Computed values

bare RuAl(110) surface, surface Ru atom (bonded to 6 Al and 4 Ru, and to N of the adsorbate; 0.2 Å above the adsorbate-free surface's top heavy atom) beside reacted Co(CO)3(NO) (split into C2CoNO3 (on Al and Ru) and CO (on Ru)), coverage 1.00 per nm² by RPBE ΔSCF on r2SCAN+rVV10 geometries (remark: its lab check passed, but had no case like this; other products may be lower) -> ΔBE(Ru 3d5/2) vs. the substrate peak 0.62 eV
bare Cu(111) slab, Ru atom (in C5H5Ru; bonded to 5 C, and to 4 Cu of the surface) of the adsorbed product of the step RuCp2 → Ru(C5H5)* + C5H5*, coverage 1.14 per nm² by PBEsol ΔSCF on r2SCAN+rVV10 geometries (remark: not checked against measurements; the product may have lower forms; less sure for a transition metal in a compound) -> core-level Ru 3d5/2 binding-energy shift (relative to Ru bonded to 10 C in gaseous RuCp2, after adding the adsorbate-free surface's work function) -1.45 eV